Calculated properties

According to DFT (r2SCAN), PdNb<sub>5</sub> [Cmmm] (+2% biaxial strain parallel to (010)) has an average DOS within approximately ±0.2 eV of the Fermi level of 0.855 states/eV per atom, a strain energy of 10.89 meV per atom and a mean in-plane normal stress in the tension-positive convention of 4.802 GPa.